crystal & symmetry & case & functional & remark & result \\
\hline
all-amorphous Al₂O₃-on-In₃GaZn₂O₈ stack & - & Al atom (bonded to 4 O at 1.74 to 1.82 Å; 4.8 Å from the defect's centre; 0.3 Å into the amorphous In3GaZn2O8 from the interface) at an O vacancy with added NH (charge +3; spin moment 1 μB; 1.0 Å into the amorphous In3GaZn2O8 from the interface) in a stack & HSE06 ΔSCF & atoms' shifts narrowly missed their lab check; one small model of the interface; the mean of any spin-split line; includes a wider rearrangement of the stack; atoms move off their sites; the frozen core made Al's shifts 12% off in test molecules; includes this model's interface dipole & Al 2p BE shift (reference: mean peak position inside the amorphous Al₂O₃, defect absent) 0.20 eV \\
amorphous indium gallium zinc oxide with an atomic ratio of In:Ga:Zn = 4:1:1 & - & In atom (bonded to 5 O; 3.88 Å from the defect) at interstitial H (charge -1; as H on metal; nearest metals Zn at 1.7 Å, Ga at 1.7 Å, Zn at 2.3 Å, Zn at 2.7 Å and Ga at 3.1 Å) & DFT (r2SCAN) & such values missed their lab check, which had only other elements; a learned potential made the glass; usually not the lowest form at this charge; the sign means little, as η is near 1 & ¹¹⁵In NMR quadrupolar coupling parameter C_Q 48 MHz; EFG asymmetry parameter η 0.91 \\
Mo(110) (clean surface) & - & reaction Hf(NMe2)4 → C8H23HfN4* + H* (by C-H scission; Hf(NMe2)4 = tetrakis(dimethylamido)hafnium) at a full inhibitor layer of (dimethylamino)trimethylsilane (bound by SiMe3(NMe2) → SiC5H14N* + ½ H2; 2.0 per nm²), less one molecule per cell,, supercell area of 1.54 nm² & optB88-vdW//r2SCAN+rVV10 & not checked against measurements; its electronic state is in doubt & transition-state energy referenced to the reactants at infinite separation -1.79 eV; activation energy Ea referenced to the adsorbed state 0.39 eV; ETS(inhibited) − ETS(uninhibited), each at its best site 0.98 eV \\
gaseous Zr(NH2)⁻ & - & triplet, anion of: amidozirconium & B2GP-PLYP-D3(BJ)//ωB97X-D3(BJ) & the singlet is spin-contaminated, so the true gap is probably about twice this; spin-contaminated & Eel(S = 0) − Eel(S = 1) 0.26 eV \\
the gas-phase reaction Rh(OAc)3 + H2 → RhH(OAc)2 + AcOH & - & - & CCSD(T)//PBE0-D3(BJ) & not checked against measurements & reaction enthalpy change, ΔH_rxn (298 K) 18.0 kJ mol⁻¹ \\
polar orthorhombic (Pca21) Hf0.5Zr0.5O2 & - & (011) film at -1% biaxial strain, one quasi-random Hf16Zr16O64 cell & r2SCAN+rVV10 & not checked against measurements & a-axis lattice parameter 5.198 Å; b-axis lattice constant 5.042 Å; c-axis lattice parameter 5.058 Å \\
the aqueous cleavage of the Hf-O bond of Hf(OH)3-OSi(OH)3 (a cluster model of a silicate of Hf) by HF with H3O⁺ & - & 3 further explicit waters, etchant at 1 mol/L, its parts already together, a path on which the metal first binds the new group & ωB97M-V/SMD//B3LYP-D4 & this method missed its lab check; the change with temperature is unreliable; the metal has fewer neighbors than in many solids, so may react far more easily than its film; the metal may hold too few waters; ωB97M-V's barriers on metals are below measured ones; forms with a further bridge, which can be much lower, were left out & ΔG‡ at 80 °C (maximum rise in G from the reactants or any prior minimum) 65.0 kJ mol⁻¹; log10 of the reaction rate per bond in 1/s from the Eyring equation at 80 °C with the preassociated etchant complex at 1 M 3.2 \\
the reaction OCHNCH(O)CO* → OCHNCHCO* + O* on Cu(111) & - & - & rev-vdW-DF2 & not checked against measurements & reaction energy with each species adsorbed separately 0.34 eV \\
bare tetragonal W2N(001), of the β-Mo2N type & - & - & PBEsol ΔSCF on r2SCAN+rVV10 geometries & its lab check passed, but had no case like this; the surface is metastable, as it has a lower form; its calibration, in a metal, may not carry over & W 4f7/2 core-electron binding energy (CEBE) in the bulk interior, with respect to EF and calibrated to a single experimental line 31.95 eV \\
aqueous cleavage of the Si-H bond of Si(OSiH3)(SiH3)2-H (a cluster model of silicon's native oxide) by water & - & associative pathway in pure water, 3 extra explicit H2O & r2SCAN-D4/SMD//B3LYP-D4 & this method missed its lab check & ΔG‡ at 25 °C (maximum rise in G from the reactants or any prior minimum) 82.4 kJ mol⁻¹; base-10 logarithm of the per-bond Eyring rate (s⁻¹) in neat water at 25 °C -1.6 \\
O vacancy with added H near the interface of amorphous Al2O3 on β-Ga2O3(-201) & - & 1.1 Å into the β-Ga2O3 from interface 1 & HISS & one site in one model; not checked against measurements & dissociation energy for release of a free H atom, defect charge q = +1 in both initial and final states 3.70 eV; binding energy (positive if bound) relative to a free H atom (Fermi level at the CBM of β-Ga2O3) 1.05 eV \\
gas-phase dissociation Mo(NtBu)Cl → Mo(NtBu) + Cl & - & - & r2SCAN-D4//ωB97X-D3(BJ) & not checked against measurements; a ground state's spin is unsure & bond strength (BDE, 0 K) 5.46 eV \\
gas-phase dissociative electron attachment e⁻ + GeH2(OMe) → GeH2⁻ + OCH3 & - & - & CCSD(T)//ωB97X-D3(BJ) & not checked against measurements & reaction threshold energy from thermochemistry at 0 K 1.60 eV \\
Cl abstraction from SiCl₃OCH(CH₂N(CH₃)₂)(CH₃)* by the Si-terminated NiSi₂(111) surface to give SiCl₂OCH(CH₂N(CH₃)₂)(CH₃)* and Cl* & - & - & harmonic transition-state theory on optB88-vdW//rev-vdW-DF2 & the same calculation in rev-vdW-DF2 missed its lab check on barriers & log10 of the forward rate constant in s⁻¹ at 200 °C 6.6; log10 of the forward rate constant in s⁻¹ at 300 °C 7.6; log10 of the forward rate constant in s⁻¹ at 400 °C 8.2; log10 of the reverse reaction rate per site in s⁻¹ at unit coverages and 300 °C -0.6; log10 of the reactive sticking coefficient at 300 °C -0.9 \\
P21/c phase of HfO₂ & - & coherent with the (101) plane of the polar phase at -2% biaxial strain, in its own most stable orientation & HSE06 on r2SCAN+rVV10 geometries & not checked against measurements; the monoclinic phase is strongly distorted & E_HOMO − E_HOMO(polar Pca2_1 film), anion-aligned -0.10 eV; CBO with respect to the polar Pca21 film, aligned at the anions 0.04 eV \\
the gas-phase reaction SiMe(NMe2)3 + NH3 → Si(NH2)(NMe2)3 + CH4 & - & - & ωB97M-V//PBE0-D3(BJ) & - & reaction enthalpy change, ΔH_rxn (298 K) -66.6 kJ mol⁻¹; reaction Gibbs energy, ΔrG, at T = 298 K and p = 1 bar -65 kJ mol⁻¹; reaction Gibbs energy, ΔrG, at T = 500 K and p = 1 bar -64 kJ mol⁻¹; reaction Gibbs energy, ΔrG, at T = 700 K and p = 1 bar -63 kJ mol⁻¹ \\
reaction PhEt* + O* → cyclo[C(CH2CH2)CHCHCHCHCH]* + OH* on Ru(10-15) & - & PhEt: ethylbenzene & r2SCAN+rVV10//rev-vdW-DF2 & not checked against measurements & reaction energy with each species adsorbed separately 0.04 eV \\
otherwise H-covered Si(001)-2×1, with one Ga atom just under the site & - & reaction Ge2H6(g) → GeH3* + GeH3* (dissociative adsorption) at the two atoms of one dimer (bare Si and bare Si), 2.36 nm² cell & transition-state theory on HSE06-D3(BJ)//r2SCAN+rVV10 & r2SCAN+rVV10 missed its lab check on barriers & log rate (base 10, s⁻¹ per free site) with the gas at 1 Torr as the initial state, at 400 °C 2.2; log rate (base 10, s⁻¹ per free site) with the gas at 1 Torr as the initial state, at 600 °C 2.2; log rate (base 10, s⁻¹ per free site) with the gas at 1 Torr as the initial state, at 800 °C 2.3; log rate (base 10, s⁻¹ per free site) with the gas at 1 Torr as the initial state, at 1000 °C 2.3; log10 k (s⁻¹) for barrier crossing from the adsorbed state, 400 °C 9.0; log10 k (s⁻¹) for barrier crossing from the adsorbed state, 600 °C 9.8 \\
Hf substitutional at the Ti site of freestanding single-layer TiS₃ & - & - & dielectric-dependent range-separated hybrid r2SCAN & - & favored charge state with the Fermi energy at the gap centre 0.00 e; sole stable charge state 0.00 e \\
gas-phase dissociative ionization e⁻ + ZnH(OSiMe3) → Zn(OSiMe3) + H⁺ + 2 e⁻ & - & - & ωB97M-V//ωB97X-D3(BJ) & not checked against measurements & reaction threshold energy from thermochemistry at 0 K 16.98 eV \\
amorphous SiO₂ with 4.1 OH groups/nm² & - & C atom (in a molecule with no bond to the surface; bonded to 2 H and 2 C; 1.3 Å below the adsorbate-free surface's top heavy atom) of intact adsorbed BuSH, surface coverage 0.69 nm⁻² & HSE06 ΔSCF on r2SCAN+rVV10 geometries & not checked against measurements; one small patch, and a learned potential made the glass; the surface is metastable, as it has a lower form & core-level C 1s binding-energy shift (relative to C bonded to 2 H and 2 C in gaseous BuSH, 1.52 and 1.53 Å from its heavy neighbours) -0.84 eV \\
dissociative electron attachment to gas-phase RuO₃ yielding O⁻ and RuO₂ & - & - & CCSD(T)//ωB97X-D3(BJ) & not checked against measurements; some of this molecule's thresholds have a large triples correction & reaction threshold energy from thermochemistry at 0 K 3.19 eV \\
gaseous CH3C(CH3)C(CH3)CH3 & - & - & PBE0-D3(BJ) & - & static dipole moment 0.00 D; HOMO energy -6.35 eV; calculated HOMO-LUMO gap (E_LUMO − E_HOMO) 6.18 eV; zero-point energy 429.6 kJ mol⁻¹; S⦵ at 298 K 357 J/(mol K) \\
aqueous Si(OH)₃-CH₂SiH₃ + H₃O⁺ acid hydrolysis reaction (Si–C cleavage, cluster model of SiC or SiCO) & - & reactants plus 3 explicit H2O, etchant conc. 1 M, dissociative mechanism & r2SCAN-D4/SMD//B3LYP-D4 & this method missed its lab check; probably too high, as the hydronium must stay beside the bond & relative free energy of the product complex (PC) at 25 °C, with the sum of the isolated reactants set to zero -44.1 kJ mol⁻¹ \\
magnesium substituting for a single nickel atom 4.4 Å beneath the nickel-terminated (100) surface of delta-Ni₂Si & - & b < a < c setting & r2SCAN+rVV10 on rescaled rev-vdW-DF2 geometries & the same calculation in rev-vdW-DF2 missed its lab check on pure metals; the clean slab may be magnetic & E_f(Mg_Ni) vs. solid Mg and FM bulk Ni 1.10 eV \\
H/Si(110) (1 H on each first-layer Si) & - & SiH4 adsorbed, supercell area of 1.25 nm² & r2SCAN+rVV10 & - & shortest distance from the molecule's Si to the surface's H 2.99 Å \\
dissociative electron attachment to gas-phase NbO₂F yielding F⁻ and NbO₂ & - & - & PBE0-D3(BJ)//ωB97X-D3(BJ) & not checked against measurements & reaction threshold energy from thermochemistry at 0 K 2.72 eV \\
α-germanium monoselenide & #62 & Sb replacing Se & DD-RSH-CAM & this method missed its lab check & highest thermodynamically stable charge state 0.00 e; lowest charge state that is stable -1 e \\
V_O defect in amorphous In-Ga-Zn oxide, In/Ga/Zn = 3/1/1 & - & 168-atom cell, configuration 6 & DD-PBE0 & a learned potential made the glass; not checked against measurements & Em (long-range, from the deepest site), q = +2 1.80 eV \\
H₂O adspecies on the Si termination of tetragonal WSi₂(112) & - & - & detailed balance with unit sticking on rev-vdW-DF2 & this method missed its lab check on binding energies & log10(k_des/s⁻¹) at 200 °C 11.1; log10(k_des/s⁻¹) at 300 °C 11.7; log10(k_des/s⁻¹) at 400 °C 12.1 \\
amorphous InGaZnO4 (cooled at 3 K/ps) & - & O atom (neighbours Ga at 1.95 Å (which has 5 O), Zn at 2.00 Å (5 O), In at 2.15 Å (5 O), In at 2.37 Å (6 O)), defect-free, quenched sample 1, 1 eV broadening, energy scale calibrated to ZnO's measured peak & r2SCAN with a full core hole & not checked against measurements; a learned potential made the glass & O K-edge absorption cross section at the 1st of 2 peaks 1.03 Mb; absolute height of the 2nd of 2 peaks in the oxygen K-edge absorption spectrum 0.80 Mb \\
aqueous Ga-N scission with OH⁻ as the etching species (Ga(OH)₂(H₂O)-NH₂ cluster for GaN) & - & hydrolytic pathway, 1 M etchant, 3 added explicit waters & ωB97M-V/C-PCM//B3LYP-D4 & this method missed its lab check; the change with temperature is unreliable; the metal has fewer neighbors than in many solids, so may react far more easily than its film; the metal may hold too few waters; ωB97M-V's barriers on metals are below measured ones & log10 of the Eyring rate constant per bond (s⁻¹) at 80 °C and 1 M etchant 12.8 \\